Computed values

When MnIr2Al4 [Immm] is calculated with r²SCAN, the B0 is 170 GPa.
We ran r²SCAN on Mo2GaAlGe2 [C2] and found that its B0 is 174 GPa.
We ran r²SCAN on ScTi2O5 [Cmcm] and found that its B0 is 179 GPa.
When LiCuZn4In2Te8 [P-42m] is calculated with r2SCAN+rVV10, the B0 is 45 GPa.
We ran r²SCAN on Nb6AlBi [P4/nmm] and found that its B0 is 83 GPa.
When CdP8N14 [Cmce] is calculated with r2SCAN+rVV10, the B0 is 139 GPa.
We ran r2SCAN+rVV10 on Ca6Zn2As2Se5 [R-3m] and found that its B0 is 58 GPa.
We ran r²SCAN on Nb5AlSb2 [I4/mcm] and found that its B0 is 171 GPa.
When ScTiSb [P63/mmc] is calculated with r2SCAN+rVV10, the B0 is 84 GPa.
When TaMnAl5Si [P4/mmm] is calculated with r²SCAN, the B0 is 123 GPa.
When zinc-blende BSb is calculated with r2SCAN+rVV10, the B0 is 107 GPa.
When TiV4O12 [P213] is calculated with r2SCAN+U, the B0 is 62 GPa.